First-principles data

| Compound | Space group | Functional | Result |
|---|---|---|---|
| MgPd8Sb2 | Immm, No. 71 | DFT-r2SCAN | nearest-neighbour bond length d(Pd–Sb) 2.67 Å; nearest-neighbour bond length d(Mg–Pd) 2.72 Å |
| Ca2FeSbO6 | I4/m | r2SCAN+U | absolute local spin moment on Fe including SOC 4.00 μ_B |